Calculated properties

At the HSE06 ΔSCF on r2SCAN geometries level, N on Se's site next to N on Se's site in 2H-WSe2 in P63/mmc (2H polytype, at the measured lattice, charge 0, atom: W with 2 N at 2.00 Å and 4 Se at 2.56 to 2.59 Å, 2.0 Å from the defect) (remark: such values missed their lab check, which had only other elements) shows a W 4f binding energy shift with respect to the pristine bulk of 0.44 eV. At the r2SCAN ΔSCF level, hydrogen at an interstitial site next to a carbon dopant on a sulfur site in 2H-tungsten disulphide (2H polytype, at the measured lattice, charge -1, atom: W with 1 C at 2.11 Å and 5 S at 2.40 to 2.41 Å, 2.1 Å from the defect) (remark: such values missed their lab check, which had only other elements) shows a W 4f binding energy shift with respect to the pristine bulk of -0.71 eV, an initial-state contribution to the W 4f core-level shift relative to the perfect crystal of -0.75 eV and a screening contribution to the W 4f binding-energy shift with respect to the pristine crystal of 0.04 eV. At the r2SCAN ΔSCF on HSE06+D3(BJ) geometries level, a W atom (bonded to 5 Se at 2.47 to 2.55 Å; 2.6 Å from the defect's centre; 3.0 Å into the monolayer WSe2 from the interface) at a Se vacancy (charge -2; 1.6 Å into the monolayer WSe2 from the interface) in a stack of amorphous HfO$_{2}$ film on a monolayer of WSe$_{2}$ (remark: atoms' shifts narrowly missed their lab check; one small model of the interface) shows a core-level W 4f binding-energy shift (relative to the mean line inside the monolayer WSe2 without the defect) of -1.24 eV. At the r2SCAN ΔSCF level, an oxygen interstitial next to a tungsten dopant on an indium site in bixbyite indium sesquioxide (charge +1, on the In site with 6 O at 2.13 to 2.23 Å, atom: W with 7 O at 1.84 to 2.30 Å, part of the defect) (remark: such values missed their lab check, which had only other elements) shows a W 4f XPS chemical shift vs. W on the In site (q = +3) of -0.89 eV, an initial-state W 4f binding-energy shift with respect to the W_In defect with charge +3 of -0.86 eV and a W 4f XPS shift due to final-state effects (referenced to tungsten substituting for indium in the +3 charge state) of -0.03 eV. At the LAK ΔSCF on r2SCAN geometries level, a W atom (bonded to 1 O at 1.85 Å and 7 W at 2.62 to 3.23 Å; 3.1 Å from the defect's centre; in the electrode's outer plane that the polarization points away from) at F on O's site (1.9 Å into the orthorhombic Hf0.5Zr0.5O2 from the electrode's outer plane that the polarization points away from) in a stack of orthorhombic Hf$_{0.5}$Zr$_{0.5}$O$_{2}$ film between (001)-oriented tungsten electrodes, with 6.0 extra oxygen atoms per square nanometer (remark: atoms' shifts narrowly missed their lab check; one small model of the interface; the stack has a lower, rebuilt form) shows a defect-induced shift in the W 4f binding energy of the same atom of -0.25 eV.